First-principles data

B3LYP-D4/C-PCM run on second intermediate in the aqueous cleavage of the Si-Si bond of Si(OH)3-Si(GeH3)3 (a cluster model of SiGe) by HF2⁻, 3 further explicit waters, etchant at 1 mol/L, associative path; at this point: with the bond broken and a new group on the center finished: Si-Si distance (bond to the leaving group) = 4.373 Å, Si-F distance (new bond) = 1.612 Å, angle between the new bond and the bond to the leaving group = 132 degrees